Computed values

We ran PBEsol on Co₄Si (I4/m) (uud state) and found that its maximum atom-resolved spin moment is 0.155 μB.

We ran PBEsol on Gd2CN2O2 (P-3m1) (+1.6% biaxial strain in the (0001) plane, other dimensions held) and found that its average nearest-neighbor distance is 1.836 Å, its minimum distance from Gd to its nearest neighbors is 2.286 Å and its first-shell Gd bond distance (max.) is 2.608 Å.

We ran PBEsol on Cd₂Sn₂AsSb₃ (C2) and found that its cell volume per atom is 33 Å³ per atom.

When PbGeBr4 (C2) is calculated with r²SCAN+rVV10+SOC, the cell volume per atom is 33 Å³ per atom.